When MgZnO₂ (I4₁/amd) (-2.4% uniaxial strain along [001], other dimensions held) is calculated with r²SCAN, the energy difference ΔE with respect to the unstrained lattice is 5.208 meV atom⁻¹ and the σ_uniaxial (tensile > 0) is -7.484 GPa.
We ran r²SCAN on Al₂O₃ (R3m) (+2.4% biaxial strain in the (10-10) plane) and found that its energy difference ΔE with respect to the unstrained lattice is 11.32 meV atom⁻¹ and its half-trace of the in-plane stress tensor (compression negative) is 8.481 GPa.
We ran SevenNet-0+D3(BJ) (machine-learned potential) on Cs2Cd2SSe2 (C2/m) (-2% biaxial strain in the (100) plane) and found that its energy difference ΔE with respect to the unstrained lattice is 2.870 meV atom⁻¹ and its half-trace of the in-plane stress tensor (compression negative) is -0.689 GPa.
When MgGa₂Se₃Te (P1) (-0.75% uniaxial strain along [010]) is calculated with SevenNet-0+D3(BJ) (machine-learned potential), the energy difference ΔE with respect to the unstrained lattice is 0.125 meV atom⁻¹ and the σ_uniaxial (tensile > 0) is -0.203 GPa.
We ran MACE-MPA-0 (machine-learned potential) on La₂Rh₄NiPdB₂ (I4/mmm) (+3% uniaxial strain along [001]) and found that its energy difference ΔE with respect to the unstrained lattice is 6.903 meV atom⁻¹ and its σ_uniaxial (tensile > 0) is 4.647 GPa.
We ran PBEsol on GeSi2 (P3m1) (-2.4% uniaxial strain along [0001]) and found that its energy difference ΔE with respect to the unstrained lattice is 6.391 meV atom⁻¹ and its σ_uniaxial (tensile > 0) is -4.095 GPa.
We ran LDA on PbSn₄SeTe₄ (I4mm) (+2% biaxial strain in the (100) plane) and found that its energy difference ΔE with respect to the unstrained lattice is 5.369 meV atom⁻¹ and its half-trace of the in-plane stress tensor (compression negative) is 1.355 GPa.
We ran LDA on WMoS₃Se (P3m1) (+3.6% uniaxial strain along [0001], other dimensions held) and found that its energy difference ΔE with respect to the unstrained lattice is 2.433 meV atom⁻¹ and its σ_uniaxial (tensile > 0) is 1.339 GPa.
When ZrTi₂Ni₃Si₃ (P3m1) (+3% biaxial strain in the (0001) plane) is calculated with LDA, the energy difference ΔE with respect to the unstrained lattice is 25.65 meV atom⁻¹ and the half-trace of the in-plane stress tensor (compression negative) is 9.232 GPa.
When LaSe2 (Immm) (+2.25% biaxial strain in the (010) plane, other dimensions held) is calculated with optB88-vdW, the energy difference ΔE with respect to the unstrained lattice is 8.678 meV atom⁻¹ and the half-trace of the in-plane stress tensor (compression negative) is 2.022 GPa.
When AgCu2PS4 (Pmn21) (+2.4% uniaxial strain along [010]) is calculated with PET-MAD-S 1.6+D3(BJ) (machine-learned potential), the energy difference ΔE with respect to the unstrained lattice is 2.039 meV atom⁻¹ and the σ_uniaxial (tensile > 0) is 1.504 GPa.
We ran AM05 on AgAlTe2 (I-42d) (+1.6% biaxial strain in the (110) plane) and found that its energy difference ΔE with respect to the unstrained lattice is 3.778 meV atom⁻¹ and its half-trace of the in-plane stress tensor (compression negative) is 1.251 GPa.